{"formula": "Y2In2Se5", "sg": "P-3m1", "xc": "r2SCAN+rVV10", "absolute reflectance anisotropy between polarizations at 1550 nm [points]": 33}